Calculated properties

Crystal & Symmetry & System & observed & Functional & Remark & Result \\
\hline
In$_{3}$Ni$_{3}$Lu$_{2}$Y & Amm2 & - & - & optPBE-vdW & doubtful: it includes the strain energy of another functional's geometry & formation energy referenced to the P$\bar{6}$2m phases of YNiIn and LuNiIn 1.121 meV atom⁻¹ \\
TiRhCoZn & F-43m & - & - & DFT (r2SCAN) & - & formation energy from the elements -0.54 eV per atom \\
AuMnLa$_{2}$N & P4/mmm & - & - & DFT (r2SCAN) & - & D(E) averaged from about 0.4 eV below to about 0.4 eV above E$_{F}$ 0.651 states/eV per atom; spin polarization near E$_{F}$ -8.79 %; largest local magnetic moment (spin contribution) 3.432 μB \\
VTiGe & P4/nmm & (001) surface plane, film thickness 14.0 Å & - & MVS & - & work function φ 3.20 eV \\
Mo2C & Pnnm & neutral C vacancy, 24-atom cell, Mo-rich & - & DFT (LDA) & doubtful: it includes the strain energy of another functional's geometry & ΔE$_{f}$ 1.01 eV \\
InP & P42/mnm & (001) surface, 14.6 Å film & InP (cubic, F-43m): electron affinity = 4.4 eV & WC & - & E$_{vac}$ − E$_{CBM}$ 4.37 eV \\
Sn$_{3}$Rh$_{2}$ & P6$_{3}$/mmc & - & - & r2SCAN+D3(BJ)-ATM & - & mean atomic volume 20.2 Å³/atom \\
Ga$_{9}$Ag$_{2}$Mg$_{3}$ & C2/m & silver-site indium, 1/4 substitution & - & r2SCAN+SOC & - & D(E) averaged from about 0.4 eV below to about 0.4 eV above E$_{F}$ 0.309 states/eV per atom \\
MgBaGe & P2$_{1}$3 & - & - & r2SCAN+D3(BJ)-ATM & - & hole effective mass (harmonic mean over directions) 0.537 m_e \\
Al$_{2}$CuNiLa & P4/nmm & - & - & SevenNet-0 (machine-learned potential) & - & polycrystalline shear modulus in the Voigt-Reuss-Hill approximation 22.72 GPa; Young's modulus (Voigt–Reuss–Hill average) 62.70 GPa; stiffness matrix element C11 121.2 GPa; stiffness matrix element C12 52.68 GPa; stiffness matrix element C13 81.15 GPa; stiffness matrix element C33 118.4 GPa \\
AgPtZrMg & F$\bar{4}$3m & (110) surface plane, film thickness 7.0 Å & - & HSE12s & doubtful: it includes the strain energy of another functional's geometry & surface energy γ 1.29 J/m^2 \\
Cu$_{3}$Ag & R$\bar{3}$m & (11$\bar{2}$0) surface plane, film thickness 5.3 Å & - & DFT (r2SCAN) & - & work function φ 4.31 eV \\